tungsten(V) oxytribromide (#12) (under uniaxial strain of +2% in the [100] direction, other dimensions fixed) was studied in r2SCAN+rVV10 (remark: without LO-TO splitting), where its highest Γ-point phonon frequency equals 535 1/cm. Within HSE06, HfPdZn₂ (#123) (remark: without LO-TO splitting) is found to have a highest Γ-point phonon frequency of 193 1/cm. Within HSE06, MoRu₃Si₂ (#123) (remark: without LO-TO splitting) is found to have a highest Γ-point phonon frequency of 420 1/cm. Within PBEsol, ordered CuIn₀.₅Al₀.₅Se₁.₅S₀.₅ (#1) (remark: without LO-TO splitting) is found to have a highest Γ-point phonon frequency of 397 1/cm. Within MACE-MPA-0 (machine-learned potential), N₄Ti₄Zr (#87) (ε_biax = -1.5% in the (001) plane) (remark: without LO-TO splitting) is found to have a highest Γ-point phonon frequency of 578 1/cm. kotulskite (palladium monotelluride) (ε_[0001] = -0.75%, uniaxial) was studied in r²SCAN (remark: without LO-TO splitting), where its highest Γ-point phonon frequency equals 173 1/cm. Ga₃Os (#136) was studied in PBEsol (remark: without LO-TO splitting), where its highest Γ-point phonon frequency equals 307 1/cm. Within PBEsol, SrMg5Sb4 (P-3m1) (remark: without LO-TO splitting) is found to have a highest Γ-point phonon frequency of 249 1/cm. Within r²SCAN, Ba₃Cu₂O₅S₂Sc₂ (#139) (remark: without LO-TO splitting) is found to have a highest Γ-point phonon frequency of 716 1/cm. Within PET-MAD-S 1.6 (machine-learned potential), Al₅As₅B₂P₂ (#160) (remark: without LO-TO splitting) is found to have a highest Γ-point phonon frequency of 683 1/cm. Ga₂Se₂Te (#109) ((100) plane strained biaxially by +4.5%, remaining dimensions unchanged) was studied in PBEsol (remark: without LO-TO splitting), where its highest Γ-point phonon frequency equals 272 1/cm. CsNa₂NbO₄ (#121) ((001) plane strained biaxially by -3%, remaining dimensions unchanged) was studied in HISS (remark: without LO-TO splitting), where its highest Γ-point phonon frequency equals 870 1/cm. AgGaSc (#187) (ε_[1-100] = +1.5%, uniaxial) was studied in LDA (remark: without LO-TO splitting), where its highest Γ-point phonon frequency equals 220 1/cm. Within r²SCAN, AgMgO₆Se₂ (#12) (under uniaxial strain of +2.4% in the [100] direction, other dimensions fixed) (remark: without LO-TO splitting) is found to have a highest Γ-point phonon frequency of 919 1/cm. Within MACE-MPA-0 (machine-learned potential), Be2Zn3Se5 (R3m) (remark: without LO-TO splitting) is found to have a highest Γ-point phonon frequency of 532 1/cm. Within BEEF-vdW, NiAs-type BiRh (remark: without LO-TO splitting) is found to have a highest Γ-point phonon frequency of 180 1/cm.